Simulation summary

chalcopyrite ZnSiAs2 [I-42d] was studied in the relaxation of a second structure type (r2SCAN), where its DFT-calculated bandgap of the α-NaFeO2-type phase equals 0.00 eV.